Calculated properties

Calculations on a surface W atom (bonded to 10 W, and to N and C of the adsorbate; 0.1 Å above the adsorbate-free surface's top heavy atom; one of 2 alike) beside intact adsorbed 1,3-dimethylimidazol-2-ylidene on pristine W(110) (surface coverage 0.88 nm⁻²) with PBEsol ΔSCF on r2SCAN+rVV10 geometries (remark: its lab check passed, but had no case like this) yield a core-level W 4f7/2 binding energy (from the Fermi level, calibrated to one measured line) of 31.48 eV and a core-level W 4f7/2 binding-energy shift (relative to the substrate's own line) of 0.09 eV.